Simulation summary

formula  theory  remark  result
DEA reaction of an isolated Ir(SiH3) molecule yielding Ir⁻ and neutral SiH3  r2SCAN-D4//ωB97X-D3(BJ)  not checked against measurements  Eth (thermochemical, 0 K) 1.55 eV
dissociation of adsorbed SiI(CH3)2 into adsorbed Si(CH3)2 and I on Cu(111)  rev-vdW-DF2  -  transition-state Si–I bond length for the bond being broken 3.83 Å; rigid-slab imaginary frequency at the first-order saddle point, given as a positive number 23 cm-1; Bader charge on the adsorbate in the transition state (net) -0.05 e; E_ZPE(TS) − E_ZPE(IS) -0.02 eV